Computed values

Within BEEF-vdW on rescaled rev-vdW-DF2 geometries, substitutional Zr at a lattice site 4.0 Å below the stepped Mo(321) surface (remark: the same calculation in rev-vdW-DF2 missed its lab check on pure metals) is found to have a Zr_Mo defect formation energy with chemical potentials from solid Zr and solid Mo of -0.19 eV. a substitutional W impurity at a lattice site 0.3 Å beneath the (10-11) surface of Ru was studied in BEEF-vdW on rescaled rev-vdW-DF2 geometries (remark: the same calculation in rev-vdW-DF2 missed its lab check on pure metals), where its W_Ru defect formation energy with chemical potentials from solid W and solid Ru equals 0.12 eV and its solute segregation energy (zero at the corresponding site 4.4 Å deep, negative where this site is more stable) equals 0.38 eV. scandium incorporated at one Si lattice site 4.2 Å beneath the TaSi2(10-12) surface (Si-terminated) was studied in RPBE on rescaled rev-vdW-DF2 geometries (remark: the same calculation in rev-vdW-DF2 missed its lab check on pure metals), where its Sc_Si defect formation energy with chemical potentials from solid Sc and solid Si equals 1.41 eV. Within RPBE on rescaled rev-vdW-DF2 geometries, Zn in place of one N atom 0.8 Å below the N-terminated ε-TaN(10-11) surface (Zn relaxes off the site) (remark: the same calculation in rev-vdW-DF2 missed its lab check on pure metals) is found to have a Zn-for-N substitution energy vs. solid Zn (Zn source) and NH3(g) less 3/2 H2 (N sink) of 1.05 eV and a solute segregation energy (zero at the corresponding site 4.8 Å deep, negative where this site is more stable) of -5.78 eV. Within BEEF-vdW on rescaled rev-vdW-DF2 geometries, As in place of one Si atom 5.6 Å below the Si-terminated ZrSi2(021) surface (axes c < a < b) (remark: the same calculation in rev-vdW-DF2 missed its lab check on pure metals) is found to have a ΔE for host + AsH3(g) → host with As in place of one Si + 3/2 H2(g) + Si(s) of -0.52 eV. Within BEEF-vdW on rescaled rev-vdW-DF2 geometries, a single I_Si substitutional defect in the first atomic layer of tetragonal MoSi2(110) with mixed Mo/Si termination (off-site relaxation of I) (remark: the same calculation in rev-vdW-DF2 missed its lab check on pure metals) is found to have an energy to replace one silicon atom with iodine, referred to gaseous HI less half a molecule of H2 and to solid silicon of -0.84 eV and a solute segregation energy (zero at the corresponding site 4.5 Å deep, negative where this site is more stable) of -5.62 eV. one Sb atom filling a single Si vacancy 0.7 Å beneath the Si/Ti-terminated (210) facet of TiSi (axes labelled so that b < c < a) was studied in BEEF-vdW on rescaled rev-vdW-DF2 geometries (remark: the same calculation in rev-vdW-DF2 missed its lab check on pure metals), where its ΔE for host + SbH3(g) → host with Sb in place of one Si + 3/2 H2(g) + Si(s) equals -0.65 eV and its solute segregation energy (zero at the corresponding site 5.0 Å deep, negative where this site is more stable) equals -1.32 eV. Ir in place of one Rh atom 2.3 Å below the Al/Rh-terminated RhAl(110) surface was studied in RPBE on rescaled rev-vdW-DF2 geometries (remark: the same calculation in rev-vdW-DF2 missed its lab check on pure metals), where its Ir_Rh defect formation energy with chemical potentials from solid Ir and solid Rh equals 0.28 eV.